First-principles data

Ag₂MgSnTe₄ (I4̄2m) by HSE06 => theoretical least direct gap 0.84 eV
NaSmMo2O8 (I-4) by HSE06 (remark: 4f levels left out) => theoretical least direct gap 4.96 eV, theoretical band gap with spin-orbit coupling 4.91 eV